{"formula": "NbW", "sg": "R-3m", "xc": "PBEsol", "density [g/cc]": 13.54, "average distance from each atom to its closest neighbor [Å]": 2.785, "a [Å]": 2.785, "c-axis lattice parameter [Å]": 15.15, "shortest interatomic distance involving W [Å]": 2.785}
{"formula": "NbMoS4", "sg": "P-6m2", "xc": "PBE+D3(BJ)", "density [g/cc]": 4.900, "average distance from each atom to its closest neighbor [Å]": 2.432, "a [Å]": 3.223, "c-axis lattice parameter [Å]": 11.94, "mean Nb-site bond distance (CN = 6) [Å]": 2.449}
{"formula": "Mg6S3SeTe2", "sg": "P3m1", "xc": "PBE", "density [g/cc]": 2.937, "average distance from each atom to its closest neighbor [Å]": 2.555, "a [Å]": 4.247, "c-axis lattice parameter [Å]": 20.86, "mean Mg-site bond distance (CN = 4) [Å]": 2.609}
{"formula": "LaLuAl2O6", "sg": "R32", "xc": "PBE", "density [g/cc]": 7.228, "average distance from each atom to its closest neighbor [Å]": 1.991, "a [Å]": 5.338, "c-axis lattice parameter [Å]": 12.96, "mean Lu-site bond distance (CN = 3) [Å]": 2.218}
{"formula": "WPt2Si3", "sg": "Pmc21", "xc": "r²SCAN", "density [g/cc]": 12.34, "average distance from each atom to its closest neighbor [Å]": 2.439, "a [Å]": 3.499, "length of lattice vector b [Å]": 9.195, "c-axis lattice parameter [Å]": 5.505, "mean W-site bond distance (CN = 10) [Å]": 2.671}
{"formula": "B2 ZnCu", "expt.": "density = 8.32 g/cm³ (zhanghengite, calculated from X-ray cell), a = 2.95 Å (β' (β-brass), CsCl type, 298 K)", "xc": "PBE", "density [g/cc]": 8.201, "average distance from each atom to its closest neighbor [Å]": 2.569, "a [Å]": 2.967, "mean Zn-site bond distance (CN = 8) [Å]": 2.569}
{"formula": "NiCrO3", "sg": "R3", "xc": "PBE", "density [g/cc]": 5.556, "average distance from each atom to its closest neighbor [Å]": 1.933, "a [Å]": 4.934, "c-axis lattice parameter [Å]": 13.50, "mean Ni-site bond distance (CN = 6) [Å]": 2.004}
{"formula": "vacancy-ordered double perovskite K2PtBr6", "case": "(001) in-plane biaxial strain of +1.5%", "expt.": "unstrained K2PtBr6 (Fm-3m): density = 4.66 g/cm³", "xc": "LDA", "density [g/cc]": 4.964, "average distance from each atom to its closest neighbor [Å]": 2.693, "distance from bromine to the closest atom in its first coordination shell [Å]": 2.453, "distance from Br to its farthest first-shell neighbor [Å]": 2.456, "(001) out-of-plane strain [%]": -1.926}
{"formula": "CaZn5O6", "sg": "R3", "xc": "PBEsol", "density [g/cc]": 5.112, "average distance from each atom to its closest neighbor [Å]": 1.988, "a [Å]": 5.787, "c-axis lattice parameter [Å]": 15.56, "mean Ca-site bond distance (CN = 4) [Å]": 2.214}
{"formula": "Pb2SeTe", "sg": "P3m1", "xc": "PBEsol", "density [g/cc]": 6.696, "average distance from each atom to its closest neighbor [Å]": 3.002, "a [Å]": 5.280, "c-axis lattice parameter [Å]": 6.379, "mean Pb-site bond distance (CN = 4) [Å]": 3.049}
{"formula": "Mo4GaSe8", "sg": "F-43m", "case": "+1.2% biaxial strain in the (110) plane", "xc": "PBEsol", "density [g/cc]": 6.881, "average distance from each atom to its closest neighbor [Å]": 2.442, "distance from molybdenum to the closest atom in its first coordination shell [Å]": 2.449, "distance from Mo to its farthest first-shell neighbor [Å]": 2.938, "(110) out-of-plane strain [%]": -1.281}
{"formula": "SrPbO3", "sg": "Pm-3m", "expt.": "SrPbO3 (perovskite, Pnma): density = 7.828 g/cm³ (from unit-cell volume)", "xc": "PBE", "density [g/cc]": 7.204, "average distance from each atom to its closest neighbor [Å]": 2.323, "a [Å]": 4.291, "mean Pb-site bond distance (CN = 6) [Å]": 2.146}
{"formula": "CdNiGe2O4", "sg": "Cm", "xc": "rev-vdW-DF2", "density [g/cc]": 6.383, "average distance from each atom to its closest neighbor [Å]": 1.950, "a [Å]": 4.736, "length of lattice vector b [Å]": 4.278, "c-axis lattice parameter [Å]": 9.774, "β (conventional cell) [deg]": 92.03}
{"formula": "CuAu-I-type Ga2AsSb", "xc": "PBE", "density [g/cc]": 5.195, "average distance from each atom to its closest neighbor [Å]": 2.566, "a [Å]": 4.234, "c-axis lattice parameter [Å]": 5.992, "mean As-site bond distance (CN = 4) [Å]": 2.537}
{"formula": "AlNbO4", "sg": "I-4m2", "xc": "PBEsol", "density [g/cc]": 4.460, "average distance from each atom to its closest neighbor [Å]": 1.929, "a [Å]": 3.798, "c-axis lattice parameter [Å]": 9.490, "mean Al-site bond distance (CN = 6) [Å]": 1.930}
{"formula": "Mg4SSeTe2", "sg": "P3m1", "xc": "PBEsol", "density [g/cc]": 3.373, "average distance from each atom to its closest neighbor [Å]": 2.598, "a [Å]": 4.338, "c-axis lattice parameter [Å]": 14.00, "mean Mg-site bond distance (CN = 4) [Å]": 2.653}
{"formula": "SrTi2HfO6", "sg": "R32", "xc": "PBEsol", "density [g/cc]": 6.647, "average distance from each atom to its closest neighbor [Å]": 2.010, "a [Å]": 5.547, "c-axis lattice parameter [Å]": 12.88, "mean Ti-site bond distance (CN = 6) [Å]": 2.016}
{"formula": "Ru3Pt", "sg": "Pm-3m", "xc": "PBEsol", "density [g/cc]": 15.10, "average distance from each atom to its closest neighbor [Å]": 2.686, "a [Å]": 3.798, "mean Ru-site bond distance (CN = 12) [Å]": 2.686}
{"formula": "Al6AsSb5", "sg": "Cm", "xc": "r²SCAN", "density [g/cc]": 4.126, "average distance from each atom to its closest neighbor [Å]": 2.606, "a [Å]": 18.76, "length of lattice vector b [Å]": 4.316, "c-axis lattice parameter [Å]": 8.637, "β (conventional cell) [deg]": 103.3}
{"formula": "Li2PbNb2O7", "sg": "I4/mmm", "xc": "PBE", "density [g/cc]": 5.887, "average distance from each atom to its closest neighbor [Å]": 2.052, "a [Å]": 3.992, "c-axis lattice parameter [Å]": 18.37, "mean Pb-site bond distance (CN = 12) [Å]": 2.819}
{"formula": "Cd3PdN", "sg": "Pm-3m", "xc": "PBEsol", "density [g/cc]": 8.654, "average distance from each atom to its closest neighbor [Å]": 2.407, "a [Å]": 4.445, "mean Cd-site bond distance (CN = 2) [Å]": 2.222}
{"formula": "GeSnS2Se2", "sg": "P3m1", "xc": "rev-vdW-DF2", "density [g/cc]": 4.984, "average distance from each atom to its closest neighbor [Å]": 2.588, "a [Å]": 3.655, "c-axis lattice parameter [Å]": 23.81, "mean Ge-site bond distance (CN = 6) [Å]": 2.550}
{"formula": "MoWO5", "sg": "I4mm", "xc": "PBE", "density [g/cc]": 4.739, "average distance from each atom to its closest neighbor [Å]": 1.882, "a [Å]": 5.263, "c-axis lattice parameter [Å]": 9.103, "mean Mo-site bond distance (CN = 5) [Å]": 1.904}
{"formula": "CaTaO3", "sg": "Pm-3m", "case": "+0.75% uniaxial strain parallel to [110]", "xc": "PBEsol", "density [g/cc]": 7.043, "average distance from each atom to its closest neighbor [Å]": 2.155, "distance from calcium to the closest atom in its first coordination shell [Å]": 2.802, "distance from Ca to its farthest first-shell neighbor [Å]": 2.840, "mean transverse normal strain [%]": -0.322}
{"formula": "Pb3SnO", "sg": "Pm-3m", "xc": "PBEsol", "density [g/cc]": 10.06, "average distance from each atom to its closest neighbor [Å]": 2.706, "a [Å]": 4.998, "mean Pb-site bond distance (CN = 2) [Å]": 2.499}
{"formula": "Zr3SiO8", "sg": "R-3m", "xc": "PBEsol", "density [g/cc]": 5.741, "average distance from each atom to its closest neighbor [Å]": 1.895, "a [Å]": 6.898, "c-axis lattice parameter [Å]": 9.050, "mean Zr-site bond distance (CN = 6) [Å]": 2.180}
{"formula": "TlBr", "sg": "F-43m", "expt.": "TlBr (Pm-3m): density = 7.54 g/cm³ (single crystal, 240 K)", "xc": "PBE", "density [g/cc]": 4.478, "average distance from each atom to its closest neighbor [Å]": 3.247, "a [Å]": 7.499, "mean Br-site bond distance (CN = 4) [Å]": 3.247}
{"formula": "AuAgCd2", "sg": "Fm-3m", "expt.": "a = 6.646 Å (Heusler, 24.82 Ag, 25.11 Au, 50.07 at.% Cd)", "xc": "PBE", "density [g/cc]": 11.33, "average distance from each atom to its closest neighbor [Å]": 2.932, "a [Å]": 6.772, "mean Cd-site bond distance (CN = 8) [Å]": 2.932}
{"formula": "TaGa", "sg": "P4/mmm", "xc": "PBE", "density [g/cc]": 12.47, "average distance from each atom to its closest neighbor [Å]": 2.845, "a [Å]": 2.845, "c-axis lattice parameter [Å]": 4.124, "mean Ta-site bond distance (CN = 12) [Å]": 2.869}
{"formula": "Sn", "sg": "Cmce", "expt.": "Sn (white tin (β, body-centred tetragonal), I41/amd): density = 7.3 g/cm³", "xc": "PBE", "density [g/cc]": 7.048, "average distance from each atom to its closest neighbor [Å]": 3.247, "a [Å]": 10.42, "length of lattice vector b [Å]": 6.641, "c-axis lattice parameter [Å]": 6.468, "average distance from the Sn site to the atoms in its nearest-neighbour shell [Å]": 3.348}
{"formula": "Y2ScGaN4", "sg": "I4/mmm", "xc": "PBE", "density [g/cc]": 5.530, "average distance from each atom to its closest neighbor [Å]": 2.320, "a [Å]": 4.708, "c-axis lattice parameter [Å]": 9.441, "mean Ga-site bond distance (CN = 6) [Å]": 2.389}
{"formula": "LiCaF3", "sg": "Pm-3m", "xc": "PBE", "density [g/cc]": 3.246, "average distance from each atom to its closest neighbor [Å]": 2.036, "a [Å]": 3.761, "mean Ca-site bond distance (CN = 12) [Å]": 2.659}